Simulation summary

Crystal & Theory & Valence band offset of ThO2 with respect to BaTiO3 [eV] & Conduction band offset of ThO2 with respect to BaTiO3 [eV] \\
\hline
Fm-3m ThO2(110)/P4mm BaTiO3(110) junction & r2SCAN+rVV10 with HSE06 band edges & -0.0209 & 2.73 \\